{"compound": "Rb₂As₃", "space_group": "No. 69", "system": "neutral Va(Rb) (8-fold site), 30 atoms per supercell", "method": "PBEsol", "computed largest eigenvalue gap in the neighborhood of the Fermi level [eV]": 0.438, "computed HOMO-LUMO gap [eV]": 0.000}
{"compound": "CdSb₆S₈I₄", "space_group": "No. 2", "system": "neutral Sᵢ, 38 atoms per supercell", "method": "HSE06", "remark": "doubtful: this method may have relaxed the cell to another structure than the given one", "computed largest eigenvalue gap in the neighborhood of the Fermi level [eV]": 1.781, "computed HOMO-LUMO gap [eV]": 1.781}
{"compound": "TiSnS₂Se₂", "space_group": "No. 164", "method": "HSE06+D3(BJ)", "computed largest eigenvalue gap in the neighborhood of the Fermi level [eV]": 0.552, "computed HOMO-LUMO gap [eV]": 0.552}
{"compound": "4H-SiC", "space_group": "P63mc", "system": "neutral Co interstitial, 72-atom cell", "method": "PBEsol", "computed largest eigenvalue gap in the neighborhood of the Fermi level [eV]": 0.835, "computed HOMO-LUMO gap [eV]": 0.000, "experiment": "undoped SiC (4H, P63mc): band gap 3.3 eV (indirect)"}
{"compound": "1T-titanium disulphide", "space_group": "No. 164", "method": "HSE06", "computed largest eigenvalue gap in the neighborhood of the Fermi level [eV]": 0.610, "computed HOMO-LUMO gap [eV]": 0.610, "experiment": "band gap 0.3 eV (CdI2 type, single crystal)"}
{"compound": "Mg6SnO8", "space_group": "Fm-3m", "system": "S substituting for O (6-fold site), 12.5% S", "method": "HSE06", "computed largest eigenvalue gap in the neighborhood of the Fermi level [eV]": 4.530, "computed HOMO-LUMO gap [eV]": 4.530}
{"compound": "BeCdGe₂As₄", "space_group": "No. 82", "method": "mBJ", "computed largest eigenvalue gap in the neighborhood of the Fermi level [eV]": 0.942, "computed HOMO-LUMO gap [eV]": 0.942}
{"compound": "double perovskite strontium aluminum niobate", "method": "PBE0", "computed largest eigenvalue gap in the neighborhood of the Fermi level [eV]": 5.341, "computed HOMO-LUMO gap [eV]": 5.341}